Calculated properties

At the r2SCAN with HSE06 band edges level, O substituting for P in β-CdP2 (site 8b at 0.02 0.02 0.63) (remark: further charges may be stable) shows a transition level ε(+/-) measured from the VBM of 1.01 eV and a transition level ε(+/-) measured down from the CBM of 1.13 eV.
According to DFT (r2SCAN), a CoGeS(100) slab (space group P21/c, monoclinic) (top layer S, then Co) has an out-of-plane displacement of outer sulfur atoms (positive away from the slab centre) of -0.24 Å.